DFT results

When AuGeTaO5 [C2/c, no. 15] is calculated with HSE06, the computed band gap E_g is 2.86 eV.
We ran r2SCAN-L on Mo6Ge2P [P-62m] (on the lattice of V6Ge2P) and found that its computed band gap E_g is 0.00 eV.
When potassium gallium silicide (KGaSi) [P63/mmc, no. 194] is calculated with PET-MAD-S 1.6 (machine-learned potential), the K_0 is 36 GPa.
Experimentally, CaCl2 (Pnnm) has a band gap of 10.5 eV (single crystal, XPS and quantum yield). We ran HSE06@PBE on tetragonal CaCl2 and found that its computed band gap E_g is 6.99 eV.
When sodium niobium oxide (Na7NbO6) [R3, no. 146] is calculated with G0W0+BSE, the lowest direct exciton binding energy is 1.682 eV, the E_opt (first bright exciton) is 3.826 eV and the real part of the complex refractive index at 589 nm with excitonic effects is 1.909.
When the Mo-Ir-Rh compound Mo4Ir3Rh [I4/mmm, no. 139] is calculated with revTPSS (remark: doubtful: it includes the strain energy of another functional's geometry), the energy relative to the composition-weighted average of MoIr and MoRh in their P4/mmm forms is -3.287 meV per atom.
When AlBN2 [P-4m2, no. 115] is calculated with HSE06, the computed minimum vertical band gap is 4.399 eV.
We ran HSE06 on TaAgZnIn [P4mm] and found that its mean density of states in a window of roughly ±0.2 eV centred on E_F is 0.279 states/eV per atom, its mean Fermi velocity ⟨v_F⟩ is 6.127 10⁵ m/s, its G_Hill is 50.52 GPa, its VRH Young's modulus is 132.7 GPa, its elastic constant C11 is 220.1 GPa and its elastic constant C12 is 60.87 GPa.
When PbClI [P3m1] is calculated with HSE06, the computed band gap E_g is 3.43 eV.
We ran GGA-PBEsol on Cs2NaGaCl6 [Fm-3m] (remark: doubtful; without LO-TO splitting) and found that its highest phonon wavenumber at q = 0 (without LO–TO splitting) is 288 cm⁻¹.
We ran r2SCAN+rVV10 on TiCo7 [Fm-3m] (remark: doubtful) and found that its computed band gap E_g is 0.00 eV.
We ran SevenNet-0+D3(BJ) (machine-learned potential) on LiSbS2 [Pnma, no. 62] and found that its K_0 is 35 GPa.